First-principles data

Task: estimate the OFR2 result for silicon diselenide (SiSe2) (I-42d) (+1.2% equibiaxial strain in (001)).
Answer: strain energy per atom 0.328 meV per atom and ⟨σ_∥⟩ (tension positive) 0.228 GPa

Task: estimate the PET-OMat-S (machine-learned potential) result for Lu3HfPd4 (Cm) (uniaxial strain ε = +1.6% along [001]).
Answer: strain energy per atom 1.376 meV per atom and uniaxial stress (tension positive) 1.297 GPa